* ScTi₃N₄ (space group Pm3̄m, No. 221), In_Ti, 1 out of 12: PBE substitution energy 5.42 eV
* SrCd₂PAs (space group P4mm, No. 99), Ga_Cd, 1 out of 12: PBEsol substitution energy 0.40 eV
* Li5Al4 (space group P-3m1), Pb substituting for Al (next to 4 Al and 10 Li), 1 in 16: PET-OMat-S (machine-learned potential) substitution energy 0.45 eV
* SiC (space group P3m1), N substituting for C (site 2 of 5), 1 in 20: PET-OMAD-S+D3(BJ) (machine-learned potential) substitution energy -1.59 eV
* Ti₅Ga₄ (space group P6₃/mcm, No. 193), In_Ga (9-fold site), 1 out of 16: PBEsol substitution energy 0.65 eV
* CdHgSTe (space group R3m, No. 160), Sb_Te, 1 out of 7: PBEsol substitution energy 1.29 eV
* TaN (space group P63/mmc), W substituting for Ta (site 1 of 2), 1 in 16: PET-OMat-S (machine-learned potential) substitution energy 1.38 eV
* CuBi (space group P63/mmc), Sb substituting for Bi, 1 in 16: PET-OMat-S (machine-learned potential) substitution energy -0.20 eV